La₃Cu₂₈ZrO₄₈ [Fmm2] was studied in r2SCAN+U, where its calculated band gap equals 0.00 eV.